Within SevenNet-l3i5 (machine-learned potential), CuGa<sub>3</sub>As<sub>2</sub>Te<sub>2</sub> (P-4m2, no. 115) is found to have a formation energy per atom of -0.31 eV atom⁻¹.
NaAlP<sub>2</sub>Se<sub>6</sub> (C2, no. 5) was studied in DFT (LDA), where its formation energy per atom equals -0.48 eV atom⁻¹.
PdIn<sub>2</sub> (P4/nmm, no. 129) was studied in DFT (r2SCAN), where its formation energy per atom equals -0.31 eV atom⁻¹.
Within r²SCAN+SOC, ScHfSnN (P-3m1) is found to have a formation energy per atom of -1.26 eV atom⁻¹.
Within hybrid DFT (HSE06), NaICl<sub>2</sub> (P6<sub>3</sub>/mmc, no. 194) is found to have a formation energy per atom of -1.07 eV atom⁻¹.
Pb<sub>3</sub>Sn<sub>3</sub>S<sub>4</sub>Se<sub>2</sub> (P3m1, no. 156) was studied in DFT (PBEsol), where its formation energy per atom equals -0.51 eV atom⁻¹.
LuSc<sub>3</sub>O<sub>6</sub> (R3, no. 146) was studied in r²SCAN+rVV10, where its formation energy per atom equals -3.89 eV atom⁻¹.
Within DFT (LDA), Cu<sub>2</sub>CdSnS<sub>2</sub>Te<sub>2</sub> (Fmm2, no. 42) (remark: doubtful: it includes the strain energy of another functional's geometry) is found to have a formation energy per atom of -0.28 eV atom⁻¹.
Within optB88-vdW, HfTiAu (P4/nmm, no. 129) (remark: doubtful: it includes the strain energy of another functional's geometry) is found to have a formation energy per atom of -0.42 eV atom⁻¹.
Within DFT (r2SCAN), Li2 Rb1 Sb1 (R-3m, #166) is found to have a formation energy per atom of -0.70 eV atom⁻¹.
Within PBEsol+D3, ordered MgSiP<sub>1.5</sub>As<sub>0.5</sub> (C2, no. 5) (remark: doubtful: it includes the strain energy of another functional's geometry) is found to have a formation energy per atom of -0.41 eV atom⁻¹.
Within LAK, Ba<sub>3</sub>Bi<sub>2</sub>O<sub>5</sub>Se (P4/mmm, no. 123) (remark: doubtful: it includes the strain energy of another functional's geometry) is found to have a formation energy per atom of -2.06 eV atom⁻¹.
Within RPA@r²SCAN, HgSnSe<sub>2</sub> (P4/mmm, no. 123) is found to have a formation energy per atom of -0.27 eV atom⁻¹.
HfNi<sub>6</sub>Ga (P4/mmm, no. 123) was studied in DFT (r2SCAN), where its formation energy per atom equals -0.38 eV atom⁻¹.
Within SevenNet-l3i5 (machine-learned potential), NiAgGaAl (F-43m) is found to have a formation energy per atom of -0.17 eV atom⁻¹.
ordered Sc<sub>3</sub>Si<sub>0.5</sub>Ge<sub>0.5</sub>C (Fm-3m, no. 225) was studied in DFT (LDA), where its formation energy per atom equals -0.80 eV atom⁻¹.